Computed values

HSE06 gives NaScGe₂S₆ (#15) a calculated direct band gap of 2.56 eV.

LAK predicts that Ba₄SiP₄ (#114) has a calculated direct band gap of 1.51 eV and a calculated E_gap with SO coupling of 1.48 eV.

r²SCAN gives Mg4Nb2O9 (P-3c1) a calculated direct band gap of 4.16 eV.

HSE06 gives SrBeO₂ (#152) a calculated direct band gap of 6.43 eV.